Computed values

## reaction Ru(C2H5)Cp(CO)2* → Ru(cyclo[CCHCHCHCH])(C2H5)(CO)2* + H* on Ru(10-15) precovered with 11.8 H per nm², slab cell with a surface area of 1.69 nm²
optB88-vdW//rev-vdW-DF2 results
remark: the same calculation in rev-vdW-DF2 missed its lab check on clean surfaces' barriers; only an estimate, as no saddle converged; it binds differently on the clean surface
ΔΔE_TS (covered − clean, each vs. gas phase): 1.67 eV